First-principles data

ZrCo2Sc (space group Fm-3m)
functional: PET-OMat-S (machine-learned potential)
formation energy: -0.36 eV/atom

PdCa2Ge (space group Amm2)
functional: PET-MAD-S 1.6 (machine-learned potential)
volume: 25.0 Å³/atom

NaCl-type SrSe
functional: DFT-LDA
shear modulus (Hill average): 31.44 GPa
Young's modulus (Hill average): 78.01 GPa
elastic constant C11: 120.0 GPa
elastic constant C12: 15.16 GPa
elastic constant C44: 22.05 GPa
highest zone-centre vibration of the computed cell: 157.2 cm⁻¹

GeSb2Te4 (space group R3m)
functional: r2SCAN+rVV10
lattice constant a: 4.222 Å
lattice constant c: 42.87 Å
density: 6.223 g/cm³
mean distance to the nearest neighbour: 2.962 Å
shortest distance from Sb to its first shell of neighbours: 2.982 Å
longest distance from Sb to its first shell of neighbours: 3.173 Å
expt.: GeSb2Te4 (stable, layered, R-3m): density = 6.467 g/cm³ (calculated from lattice parameters)